{"compound": "(100) NbNi4IrCuTe2 surface", "space_group": "C2/m, #12", "method": "DFT (r2SCAN)", "adsorption energy of intact H2O (r²SCAN) [eV]": -0.40}
{"compound": "(010) Ga9Ge2BiAs6 surface", "space_group": "Imm2, #44", "method": "DFT (r2SCAN)", "adsorption energy of intact H2O (r²SCAN) [eV]": -0.77}
{"compound": "Nb6AgBi", "space_group": "P4/nmm", "system": "(001) surface", "method": "DFT (r2SCAN)", "adsorption energy of intact H2O (r²SCAN) [eV]": -0.11}
{"compound": "(110) CoIrZnAl surface", "space_group": "F-43m, #216", "method": "DFT (r2SCAN)", "adsorption energy of intact H2O (r²SCAN) [eV]": -0.55}
{"compound": "L12 Mn3Ir", "space_group": "Pm-3m", "system": "(111) surface", "method": "DFT (r2SCAN)", "adsorption energy of intact H2O (r²SCAN) [eV]": -0.46}
{"compound": "(110) Rh2WO6 surface", "space_group": "P42/mnm, #136", "method": "DFT (r2SCAN)", "adsorption energy of intact H2O (r²SCAN) [eV]": -1.40}
{"compound": "(011) IrGe surface", "space_group": "Pnma, #62", "method": "DFT (r2SCAN)", "adsorption energy of intact H2O (r²SCAN) [eV]": -0.41}
{"compound": "(0001) Ti9Au2C6Cl4 surface", "space_group": "P-31m, #162", "method": "DFT (r2SCAN)", "adsorption energy of intact H2O (r²SCAN) [eV]": -0.34}
{"compound": "(100) cubic NbC surface", "method": "DFT (r2SCAN)", "adsorption energy of intact H2O (r²SCAN) [eV]": -0.58}
{"compound": "(111) LiMgMnIn14As16 surface", "space_group": "Fmm2, #42", "method": "DFT (r2SCAN)", "adsorption energy of intact H2O (r²SCAN) [eV]": -1.11}
{"compound": "Pd19Tl5", "space_group": "Pmm2", "system": "(001) surface", "method": "DFT (r2SCAN)", "adsorption energy of intact H2O (r²SCAN) [eV]": -0.45}
{"compound": "(010) Ta2SiB3 surface", "space_group": "Cmcm, #63", "method": "DFT (r2SCAN)", "adsorption energy of intact H2O (r²SCAN) [eV]": -0.26}
{"compound": "Pt3Si", "space_group": "Pm-3m", "system": "(111) surface", "method": "DFT (r2SCAN)", "adsorption energy of intact H2O (r²SCAN) [eV]": -0.53}
{"compound": "(001) RhIrB2 surface", "space_group": "C2/m, #12", "method": "DFT (r2SCAN)", "adsorption energy of intact H2O (r²SCAN) [eV]": -0.57}
{"compound": "(0001) Co3RuPd2 surface", "space_group": "P-3m1, #164", "method": "DFT (r2SCAN)", "adsorption energy of intact H2O (r²SCAN) [eV]": -0.49}
{"compound": "Pb2MgZn7Sn2O8", "space_group": "P1", "system": "(001) surface", "method": "DFT (r2SCAN)", "adsorption energy of intact H2O (r²SCAN) [eV]": -0.63}
{"compound": "(101) CsHg2 surface", "space_group": "Imma, #74", "method": "DFT (r2SCAN)", "adsorption energy of intact H2O (r²SCAN) [eV]": -0.48}
{"compound": "(001) Ge34Sb5 surface", "space_group": "P-1, #2", "method": "DFT (r2SCAN)", "adsorption energy of intact H2O (r²SCAN) [eV]": -0.56}
{"compound": "(111) Ni2P surface", "space_group": "Fm-3m, #225", "method": "DFT (r2SCAN)", "adsorption energy of intact H2O (r²SCAN) [eV]": -0.44}
{"compound": "(100) Ca3Ru2O7 surface", "space_group": "Cmc21, #36", "method": "DFT (r2SCAN)", "adsorption energy of intact H2O (r²SCAN) [eV]": -1.02}
{"compound": "Nb2VC3", "space_group": "P4/nmm", "system": "(001) surface", "method": "DFT (r2SCAN)", "adsorption energy of intact H2O (r²SCAN) [eV]": -0.77}
{"compound": "BaNi2V2O8", "space_group": "R-3", "system": "(0001) surface", "method": "DFT (r2SCAN)", "adsorption energy of intact H2O (r²SCAN) [eV]": -0.92}
{"compound": "(10-11) Mo3S3Br surface", "space_group": "R-3, #148", "method": "DFT (r2SCAN)", "adsorption energy of intact H2O (r²SCAN) [eV]": -0.90}
{"compound": "(102) Pd6AuAl surface", "space_group": "I41/amd, #141", "method": "DFT (r2SCAN)", "adsorption energy of intact H2O (r²SCAN) [eV]": -0.47}